Calculated properties

When CuC5N2H5I in P-1 is calculated with r²SCAN+rVV10, the C45 is -10.1 GPa, the C46 is 4.9 GPa and the C56 is -1.3 GPa.
We ran r²SCAN+U on LiFeMo2O8 in P-1 and found that its C11 is 147 GPa, its C12 is 53.6 GPa, its C13 is 29.9 GPa, its C22 is 140 GPa, its C23 is 51.3 GPa and its C33 is 55.2 GPa.